Simulation summary

r²SCAN run on monoclinic hafnium oxide, nickel in an interstitial position, net spin moment: 1 μB for charge -1, 0 μB for charge -2 (remark: one charge is never the lowest (negative U)) finished: ΔQ (-1/-2) = 6.49 amu^½ Å, maximum ionic displacement between the -1 and -2 charge states = 0.74 Å